Computed values

- orthorhombic HfO$_{2}$ (space group Pca2$_{1}$), Ti-for-Hf substitution ($\mathrm{Ti_{Hf}}$): r²SCAN (+/0) CTL above the VBM -0.10 eV, (0/-) CTL above the VBM 3.30 eV, (-/2-) CTL above the VBM 4.36 eV
- AgZnAsO4 (space group I-4), Mn on Zn's site: r2SCAN with HSE06 band edges number of unpaired electrons (q = +1) 4, number of unpaired electrons (q = 0) 5
- V0.5Sn0.5O2 (space group Pmma), random alloy: r2SCAN+U formation energy -2.18 eV/atom
- ZrHfSi (space group I4/mcm), random-alloy phase: r²SCAN mean atomic volume 19.0 Å³ per atom
- α-MgAgSb, Sr-for-Ag substitution ($\mathrm{Sr_{Ag}}$), site 8e at 0.28 0.28 0.25, in the growth that favours it most: r2SCAN with HSE06 band edges (remark: further charges may be stable) formation energy E$_{f}$ of the defect with charge +1 for a Fermi level at the top of the valence band 2.21 eV, formation energy E$_{f}$ of the defect with charge 0 for a Fermi level at the top of the valence band 2.50 eV
- triclinic C$_{26}$H$_{20}$N$_{4}$O$_{18}$Tb$_{2}$ (space group P-1), (1-10) slab, top layer H (out of C$_{2}$H$_{2}$O), then H, O (out of CO), H (out of CH), H (out of HO), O (out of HO), C (out of CH), C (out of CO), O, C$_{2}$HO (out of C$_{2}$H$_{2}$O) and C, from the bulk band edges: r2SCAN+rVV10 (remark: 4f levels left out) valence band maximum below the vacuum level 6.84 eV
- tetragonal Na$_{2}$LiBe$_{2}$F$_{7}$ (space group P-42$_{1}$m), (100) slab, top layer LiF, then F, from the bulk band edges: HSE electron affinity (EA) 0.76 eV
- X2-Y2SiO5 (space group C2/c), interstitial H, in the growth that favours it most: r2SCAN with HSE06 band edges defect formation enthalpy with the Fermi energy at midgap 1.02 eV
- Cd3ZnSe4 (space group P-43m), (110) surface, ending in CdZnSe2 over Se, from the bulk band edges: HSE electron affinity (EA) 4.63 eV
- trigonal SrCd$_{2}$As$_{2}$ (space group P-3m1), (10-11) slab, top layer Cd, then As: r2SCAN+rVV10 E$_{surf}$ 0.59 J m⁻²
- orthorhombic AsPO$_{5}$ (space group P2$_{1}$2$_{1}$2$_{1}$), O_P–P_O double antisite, charge: 0: r²SCAN (remark: ends as another defect, in which an exchanged atom lies far from the site that it was given) formation energy of a close antisite pair 11.81 eV
- cubic CdZn$_{3}$S$_{4}$ (space group P-43m), missing S atom ($\mathrm{V_{S}}$), in the growth that favours it most: r2SCAN with HSE06 band edges (remark: further charges may be stable) formation energy E$_{f}$ of the defect with charge +2 for a Fermi level at the top of the valence band -1.03 eV, formation energy E$_{f}$ of the defect with charge +1 for a Fermi level at the top of the valence band 0.67 eV, formation energy E$_{f}$ of the defect with charge 0 for a Fermi level at the top of the valence band 1.86 eV, formation energy E$_{f}$ of the defect with charge -1 for a Fermi level at the top of the valence band 4.76 eV, formation energy E$_{f}$ of the defect with charge -2 for a Fermi level at the top of the valence band 7.64 eV
- ZnRh2Se4 (space group Fd-3m), interstitial Se, in the growth that favours it most: r2SCAN with HSE06 band edges (remark: further charges may be stable) defect formation enthalpy with the Fermi energy at midgap 2.65 eV
- rhombohedral AgNi(SO$_{4}$)$_{2}$ (space group R-3), (10-14) slab, top layer O, then O and O, from the bulk band edges: r²SCAN electron affinity (EA) 7.59 eV
- monoclinic CaMgSi$_{2}$O$_{6}$ (space group C2/c), antisite Mg on the Ca sublattice ($\mathrm{Mg_{Ca}}$), in the growth that favours it most: r2SCAN with HSE06 band edges formation energy E$_{f}$ of the defect with charge 0 for a Fermi level at the top of the valence band -0.04 eV
- monoclinic Rb$_{2}$Na$_{3}$ReO$_{6}$ (space group C2/m), Na self-interstitial ($\mathrm{Na_{i}}$), in the growth that favours it most: r2SCAN with HSE06 band edges (remark: further charges may be stable) defect formation enthalpy with the Fermi energy at midgap -0.48 eV
- monoclinic Sr$_{2}$YNbO$_{6}$ (space group P2$_{1}$/c), (10-1) slab, top layer O, then O and O: r²SCAN E$_{surf}$ 1.18 J m⁻²
- BaZnF4 (space group Cmc21), (010) surface, ending in F over F and Ba, from the bulk band edges: r²SCAN valence band maximum below the vacuum level 7.64 eV
- cubic ZnTe (space group F-43m), Zn-vacancy-assisted migration of Zn-site Ga, zinc-blende, 1- charge state: HSE 3D migration barrier 1.68 eV, maximum E$_{saddle}$ among steps that move the dopant 1.68 eV
- CdZn4Se5 (space group R3m), Se on Cd's site: r2SCAN with HSE06 band edges emission FWHM at 300 K for hole capture in charge state -2 0.34 eV
- tetragonal AgCuIn$_{2}$Te$_{4}$ (space group I-4), (101) slab, top layer Cu, then Te and Ag, from the bulk band edges: HSE electron affinity (EA) 4.35 eV
- tetragonal ZrIn$_{3}$ (space group I4/mmm), Si in dilute solid solution: r²SCAN (remark: it replaces In) solution enthalpy at the solid solubility limit 0.76 eV, misfit volume ΔV -8.6 Å³ per solute atom
- orthorhombic Cs$_{3}$AsS$_{4}$ (space group Pnma), missing S atom ($\mathrm{V_{S}}$), site 4c at 0.21 0.25 0.75: r2SCAN+rVV10 with HSE06 band edges (remark: further charges may be stable; From another starting structure this defect rearranged the whole cell, so a lower form exists, its energies are upper limits, and its levels may be wrong) 300 K emission peak width (FWHM) for capture of a CBM electron by the +1 charge state 0.54 eV
- Dy2O3 (space group Ia-3), C on O's site: r2SCAN with HSE06 band edges (remark: 4f levels left out) (-/2-) CTL above the VBM 4.14 eV, (-/2-) CTL below the CBM 1.34 eV
- hexagonal-diamond Ge (space group P6$_{3}$/mmc), substitutional N dopant ($\mathrm{N_{Ge}}$), in the growth that favours it most: r2SCAN with HSE06 band edges defect formation enthalpy with the Fermi energy at midgap 3.40 eV
- NaCa2Si3O8(OH) (space group P-1), interstitial Si: HSE (0/-) CTL above the VBM 4.92 eV, (0/-) CTL below the CBM 1.84 eV, (-/2-) CTL above the VBM 6.04 eV, (-/2-) CTL below the CBM 0.72 eV
- orthorhombic BaYCuSe$_{3}$ (space group Cmcm), (011) slab, top layer Cu, then Se: r2SCAN+rVV10 occupied surface-state level above the bulk VBM 0.48 eV, azimuthally averaged tensile surface stress 0.9 N/m
- pyrochlore Lu$_{2}$Sn$_{2}$O$_{7}$: r²SCAN distance to the convex hull 0.0 meV per atom, cohesive energy of the solid 5.98 eV/atom, ρ$_{calc}$ 8.50 g/cm^3, spin-orbit-corrected formation energy per atom -2.785 eV/atom
- beta-Si$_{3}$N$_{4}$ (space group P6$_{3}$/m), Hf-Hf pair ($\mathrm{Hf_{Si}}$–$\mathrm{Hf_{Si}}$): r²SCAN pair binding energy ($\mathrm{Hf_{Si}}^{×}$ + $\mathrm{Hf_{Si}}^{×}$ ⇌ ($\mathrm{Hf_{Si}}$-$\mathrm{Hf_{Si}}$)$^{×}$, energy cost of separating the pair) 0.01 eV, pair binding energy ($\mathrm{Hf_{Si}}$′ + $\mathrm{Hf_{Si}}^{×}$ ⇌ ($\mathrm{Hf_{Si}}$-$\mathrm{Hf_{Si}}$)′, energy cost of separating the pair) 0.57 eV, pair binding energy ($\mathrm{Hf_{Si}}$′ + $\mathrm{Hf_{Si}}$′ ⇌ ($\mathrm{Hf_{Si}}$-$\mathrm{Hf_{Si}}$)′′, energy cost of separating the pair) 0.41 eV
- monoclinic Sr$_{2}$Co$_{2}$O$_{5}$ (space group Cc), (010) slab, top layer 2 O, then O: r²SCAN E$_{surf}$ 0.85 J m⁻²
- orthorhombic CuScHfS$_{4}$ (space group Imma), Mg-for-Cu substitution ($\mathrm{Mg_{Cu}}$), in the growth that favours it most: r2SCAN with HSE06 band edges (remark: further charges may be stable) defect formation enthalpy with the Fermi energy at midgap -0.36 eV
- monoclinic Tl$_{4}$Si$_{5}$O$_{12}$ (space group C2/c), (11-1) slab, top layer O, then O and 2 O, from the bulk band edges: HSE electron affinity (EA) 1.97 eV